{"compound": "PbSbAsO6", "space_group": "No. 149", "system": "(0001)-plane biaxial strain: +2%", "method": "GW (G0W0@PBE)", "calculated minimum direct band gap [eV]": 3.699}